* YRu₂Ga₂C in No. 123: DFT-PBEsol enthalpy of formation -0.4 eV per atom
* scandium monotelluride (ScTe) in No. 187: WC (remark: doubtful: it includes the strain energy of another functional's geometry) enthalpy of formation -1.2 eV per atom